Computed values

Task: estimate the DFT-LDA result for CuAl₃ in P4/mmm, tetragonal.
Answer: bulk modulus 101 GPa

Task: estimate the PET-OMAD-S (machine-learned potential) result for a two-dimensional crystal of SnSSe.
Answer: lowest optical phonon at the zone centre (negative if imaginary) 135.0 cm⁻¹